Rb$_{4}$Br$_{3}$F (space group Pm-3m, no. 221)
functional: PBEsol
remark: doubtful: the cell and its end members may not have kept one structure
energy of mixing from RbF and RbBr in the Fm-3m structure: 91.52 meV/atom

Rb2BrF (space group P4/mmm)
functional: PBE
remark: doubtful: the cell and its end members may not have kept one structure
energy of mixing from RbF and RbBr in the Fm-3m structure: 138.1 meV/atom